First-principles data

BiRhSe (P213)
functional: r²SCAN
enthalpy of formation: -0.47 eV per atom

Sr2TiPt7P3 (I-4m2)
functional: r²SCAN
enthalpy of formation: -1.01 eV per atom

Pr3SbO7 (Cmcm)
functional: HSE
enthalpy of formation: -2.90 eV per atom

EuGe2-type CaSi2
functional: r²SCAN
enthalpy of formation: -0.41 eV per atom
experiment: CaSi2 (R-3m): formation enthalpy -151.04 kJ/mol

Hg2WO4 (C2/c)
functional: r²SCAN
enthalpy of formation: -1.50 eV per atom
experiment: Hg2WO4 (phase not stated): formation enthalpy -958 kJ/mol (298 K)

Mn5Ge (Cmmm)
functional: r2SCAN+rVV10
enthalpy of formation: -0.10 eV per atom

Sc2Rh5SiB2 (P4/mbm)
functional: r²SCAN
enthalpy of formation: -0.97 eV per atom

BaSrCaMoO6 (F-43m)
functional: r²SCAN
enthalpy of formation: -2.92 eV per atom

Sr5Ga2Bi (I4/mcm)
functional: r2SCAN+rVV10
enthalpy of formation: -0.63 eV per atom

Ca2GdRuO6 (C2/m)
functional: r2SCAN+rVV10
enthalpy of formation: -2.71 eV per atom

LaCuSb2 (P4/nmm)
functional: r²SCAN
enthalpy of formation: -0.83 eV per atom

CaPo (Fm-3m)
functional: r²SCAN
enthalpy of formation: -1.64 eV per atom